Calculated properties

formula & system & functional & remark & quadrupole coupling C_Q of ¹⁷O [MHz] & field-gradient asymmetry η \\
\hline
amorphous InGaZnO4 (cooled at 3 K/ps) & O atom (bonded to 1 In, 1 Ga and 1 Zn; 3.80 Å from the defect) at interstitial H (charge -1; as a hydroxyl; nearest metals Zn at 2.2 Å, In at 2.6 Å, Ga at 2.6 Å, In at 2.7 Å and In at 2.8 Å) & r2SCAN & such values missed their lab check; a learned potential made the glass; metals trap two of the electrons, and in HSE06 such forms are almost never as stable as charge +1; includes a lasting rearrangement of the glass & 4.15 & 0.36 \\